Calculated properties

| formula | case | theory | remark | result |
|---|---|---|---|---|
| 180° ferroelectric domain wall parallel to (010) in the polar orthorhombic (Pca2_1) phase of HfO$_2$ | with the tetragonal pattern reversed and the polar layers shifted by half a cell, strained across the polar axis by 0% along a and +3% along b | DFT (PBEsol) | not checked against measurements | change in polarization across the wall, with oxygen staying in its cation tetrahedron 100.6 μC/cm2 |
| 180° ferroelectric domain wall parallel to (010) in the polar orthorhombic (Pca2_1) phase of ZrO$_2$ | with the tetragonal pattern reversed and the polar layers shifted by half a cell, at -1% biaxial strain across the polar axis | r²SCAN+rVV10 | not checked against measurements | change in polarization across the wall, with oxygen staying in its cation tetrahedron 114.3 μC/cm2; expansion across the domain wall 5 pm |
| 180° ferroelectric domain wall lying in the (11$\bar{2}$0) plane of wurtzite AgI | armchair 180° wall, a-lattice strained biaxially by -3%, ⊥ P$_s$ | DFT (PBEsol) | not checked against measurements | ΔP across the domain wall 50.4 μC/cm2 |
| the 180° domain wall on (10-10) in R3c LiTaO3 | the X wall | r²SCAN+rVV10 | not checked against measurements | ΔP across the domain wall 121.4 μC/cm2; expansion across the domain wall 1 pm; largest Bloch-like polar displacement in the wall 0.000 Å |
| 180° ferroelectric domain wall lying in the (31$\bar{4}$0) plane of wurtzite CuBr | IDB* model, kink interval 3½ cells, step mechanism: kink motion | r²SCAN+rVV10 | not checked against measurements | ΔP across the domain wall 60.5 μC/cm2 |
| 180° domain wall lying on (10$\bar{1}$0) in R3c LiNbO$_3$ | X-type domain wall, biaxial strain +1% (⊥ c) | r²SCAN+rVV10 | not checked against measurements | ΔP across the domain wall 161.7 μC/cm2; expansion across the domain wall 0 pm; largest Bloch-like polar displacement in the wall 0.000 Å |
| 180° ferroelectric domain wall lying in the (31$\bar{4}$0) plane of wurtzite CuI | IDB* model, kink interval 3½ cells, step mechanism: kink motion | DFT (PBEsol) | not checked against measurements | ΔP across the domain wall 53.7 μC/cm2 |
| 180° ferroelectric domain wall parallel to (100) in the polar orthorhombic (Pca2_1) phase of Hf$_{0.5}$Zr$_{0.5}$O$_2$ | with the tetragonal pattern kept and the polar layers shifted by half a cell, cations ordered in planes that alternate along a | r2SCAN meta-GGA | not checked against measurements | change in polarization across the wall, with oxygen staying in its cation tetrahedron 103.9 μC/cm2 |
| the 180° domain wall on (100) in polar orthorhombic (Pca21) Zr0.75Hf0.25O2 | with the tetragonal pattern kept and the polar layers shifted by half a cell, cations ordered with one Hf in each 12-atom cell | DFT (PBEsol) | not checked against measurements | change in polarization across the wall, with oxygen staying in its cation tetrahedron 108.9 μC/cm2 |